Simulation summary

* Al₂As₅Ga₂In(010) surface in Cm, 6.2 Å film: HSE06@PBE theoretical VBM–CBM gap 1.01 eV
* BiLi₂NbO₆(112̄0) surface in R3̄, 10.5 Å film: PBE0@PBE theoretical VBM–CBM gap 2.84 eV